B in the Cu (fcc) Σ7 (111) twist grain boundary, 0.86 at/nm² of solute by r2SCAN (remark: this method missed its lab check) -> energy change on moving the solute from its most stable bulk Cu site to the most stable segregation site (negative if bound) -0.59 eV